Simulation summary

The Au$_{Si}$–Al$_{Si}$ center in elemental silicon (charge -1, spin 1/2, about Cs symmetry, nucleus: Si with 4 Si at 2.32 to 2.36 Å, 4.7 Å from the atom with the most spin, mean of 2 alike) was studied in HSE06, where its net spin on the atom (in its Voronoi cell) equals 0.016 electrons, its net s spin on the atom (in its PAW sphere) equals 0.002 electrons and its net p spin on the atom (in its PAW sphere) equals 0.007 electrons.
Within r²SCAN on HSE06 geometries, a Cu$_{Si}$ center in 4H-carborundum in #186 (4H polytype, charge 0, spin 3/2, on the hexagonal site of Si, about C3v symmetry, nucleus: Si with 4 C at 1.86 to 1.90 Å, 3.1 Å from the atom with the most spin, mean of 3 alike) is found to have a net spin on the atom (in its Voronoi cell) of 0.011 electrons.